Computed values

When Pd on Al's site in wurtzite AlN (P63mc) (charge +2, spin 1/2, about Cs symmetry, nucleus: Al with 4 N at 1.86 to 1.90 Å, 3.21 Å from the atom with the most spin, mean of 2 alike) is calculated with DD-PBE0 on HSE06 geometries, the ²⁷Al C$_Q$ is 5.51 MHz and the atomic spin population (Voronoi partitioning) is 0.008 electrons.
When the recoil ejection of H from the surface of monolayer of MoS2, then modified (added H: 1.4 per nm²) (kick along the outward normal to the H atom, which has 1 H-S bond to the surface and is outermost, 1.40 nm² cell at 0 K) is calculated with r2SCAN molecular dynamics (remark: not checked against measurements), the threshold recoil energy is 1.19 eV and the threshold recoil energy / frozen-atom removal energy is 1.04.